BaIn₂S₂Se₂ [Cccm, #66], neutral selenium-site vacancy, 28-atom cell | HSE06 hybrid DFT | theoretical widest band gap in the vicinity of the Fermi level: 1.675 eV | theoretical ε(lowest unoccupied) − ε(highest occupied): 1.675 eV
alpha-La₂W₂O₉, rhodium-on-tungsten substitution (6-fold site), 1 in 4 | r2SCAN meta-GGA (remark: doubtful) | theoretical widest band gap in the vicinity of the Fermi level: 1.262 eV
Pb₆SnS₇ [Immm, #71], neutral tin on the lead site (site 3 of 3), 28-atom cell | HSE06 hybrid DFT | theoretical widest band gap in the vicinity of the Fermi level: 0.543 eV | theoretical ε(lowest unoccupied) − ε(highest occupied): 0.543 eV
HgO [P3₂21, #154] | PBEsol+SOC | theoretical widest band gap in the vicinity of the Fermi level: 1.229 eV | theoretical ε(lowest unoccupied) − ε(highest occupied): 1.229 eV [expt.: HgO (Pnma): band gap = 2.2 eV]